{"formula": "orthorhombic BaS₃Ti", "sg": "C222₁", "xc": "r2SCAN+rVV10", "calculated density [g cm⁻³]": 4.10, "cohesive energy (E_coh) [eV atom⁻¹]": 5.24}
{"formula": "rhombohedral CoFe₃Li₄O₈", "sg": "R3̄m", "xc": "r2SCAN+U", "atomic volume [Å^3/atom]": 8.8}
{"formula": "tetragonal ordered PtSe₀.₇₅S₀.₂₅", "sg": "P4̄2m", "xc": "r2SCAN+rVV10", "calculated energy band gap [eV]": 0.37}
{"formula": "tetragonal Ca₃Ru₂Si₆Tc₄", "sg": "I4/mmm", "xc": "DFT-r2SCAN", "atomic volume [Å^3/atom]": 17.2}
{"formula": "monoclinic AlLiS₄Zn₂", "sg": "Pc", "xc": "DFT-r2SCAN", "formation energy [eV atom⁻¹]": -1.22}
{"formula": "orthorhombic BaHf₂O₆Sr", "sg": "Imm2", "xc": "DFT-r2SCAN", "atomic volume [Å^3/atom]": 14.2}
{"formula": "tetragonal CaFe₂O₅Sr", "sg": "P4/mmm", "xc": "DFT-r2SCAN", "total magnetic moment per atom [μB/atom]": 0.00}
{"formula": "tetragonal AsBaHZn", "sg": "P4/nmm", "xc": "DFT-PBE", "calculated density [g cm⁻³]": 5.36, "formation energy with respect to competing phases [meV atom⁻¹]": -24, "cohesive energy (E_coh) [eV atom⁻¹]": 2.71}
{"formula": "Sc8C3N2H4Cl2", "sg": "P2/m", "case": "no spin", "xc": "r2SCAN+rVV10", "atomic volume [Å^3/atom]": 12.6}
{"formula": "monoclinic BeCN₂", "sg": "Pc", "xc": "r2SCAN+rVV10", "calculated density [g cm⁻³]": 2.31, "cohesive energy (E_coh) [eV atom⁻¹]": 5.92}
{"formula": "monoclinic Ca₂CrO₆W", "sg": "P2₁/c", "xc": "r2SCAN+U", "atomic volume [Å^3/atom]": 11.4}
{"formula": "cubic AsHf", "sg": "Fm3̄m", "xc": "DFT-r2SCAN", "formation energy [eV atom⁻¹]": -1.06}